Computed values

Within WC, Hf$_{2}$YN$_{3}$ in P-3m1 is found to have a density of states within about 0.2 eV of the Fermi energy of 0.251 states/eV per atom. Zn$_{2}$TiSi in P4/mmm ((001) in-plane biaxial strain of +1%) was studied in SOGGA, where its density of states within about 0.2 eV of the Fermi energy equals 0.295 states/eV per atom, its avg. Fermi velocity v$_{F}$ equals 6.380 10⁵ m/s, its strain energy equals 2.166 meV atom⁻¹ and its average in-plane normal stress (+ tensile, − compressive) equals 2.764 GPa. Within r2SCAN, Mn$_{3}$Si$_{4}$ in I4/mmm is found to have an a-axis length of 2.869 Å, a cell parameter along the c axis of 18.39 Å, a volumetric mass density of 6.082 g/cm3 and an average nearest-neighbor distance of 2.357 Å. TiAl$_{2}$MgO$_{6}$ in R-3 was studied in r2SCAN, where its volumetric mass density equals 3.602 g/cm3, its average nearest-neighbor distance equals 1.888 Å, its a-axis length equals 4.924 Å, its cell parameter along the c axis equals 14.63 Å and its mean bond length between the Mg site and its 6 nearest neighbours equals 2.109 Å. Pt2Mo-type MoNi2 in Immm was studied in r2SCAN, where its density of states within about 0.2 eV of the Fermi energy equals 0.680 states/eV per atom, its avg. Fermi velocity v$_{F}$ equals 4.019 10⁵ m/s, its Hill shear modulus equals 100.0 GPa, its E$_{VRH}$ equals 265.3 GPa, its polycrystalline Poisson's ratio ν (Hill average) equals 0.326 and its aggregate compressional wave velocity V$_{P}$ equals 6.288 km s⁻¹. In3GaP2Sb2 in C2 was studied in GW (G₀W₀@r²SCAN), where its computed E$_{gap}$ equals 0.83 eV. TiSi$_{5}$C$_{6}$ in R3 was studied in PET-OMAD-S (machine-learned potential), where its ΔE$_{f}$ equals -0.18 eV per atom. Sn$_{4}$AuNi in P4/mmm was studied in PBEsol, where its ΔE$_{f}$ equals -0.17 eV per atom. Within LDA, Cu$_{4}$NaP$_{3}$ in R-3m is found to have a ΔE$_{f}$ of -0.03 eV per atom. Within r2SCAN, Sc$_{2}$SiTe in R-3m ((10-10) in-plane biaxial strain of +1%) is found to have a strain perpendicular to the (10-10) plane of -0.734 %. SnAg$_{2}$MgSe$_{4}$ in P-42m was studied in PET-MAD-S 1.6 (machine-learned potential), where its wavenumber of the lowest-lying optical phonon at the Brillouin zone centre (negative if imaginary) equals 32.97 1/cm. Within PET-MAD-S 1.6 (machine-learned potential), Al$_{2}$SSe$_{2}$ in C2/m is found to have a Hill shear modulus of 35.21 GPa, an E$_{VRH}$ of 86.75 GPa, a polycrystalline Poisson's ratio ν (Hill average) of 0.232, an aggregate compressional wave velocity V$_{P}$ of 5.042 km s⁻¹, a v$_{t}$ (polycrystal) of 2.979 km s⁻¹ and a θ$_{D}$ from elastic constants of 359.5 K. Within rVV10, In$_{4}$SnSe$_{7}$ in P-3m1 is found to have a bulk modulus K of 40 GPa. Within LDA, Zn$_{2}$Rb$_{2}$H$_{4}$ClF in I4/mmm is found to have a ΔE$_{f}$ of -0.76 eV per atom. InGaAs2 in P3m1 was studied in HSE06, where its ΔE$_{f}$ equals -0.37 eV per atom. TiCs$_{2}$F$_{4}$Cl$_{2}$ in C2/m ((001) plane strained biaxially by +1.6%, remaining dimensions unchanged) was studied in PBEsol, where its wavenumber of the lowest-lying optical phonon at the Brillouin zone centre (negative if imaginary) equals 42.53 1/cm, its average ε$_{∞}$ equals 2.345 and its direction-averaged n(0) equals 1.531.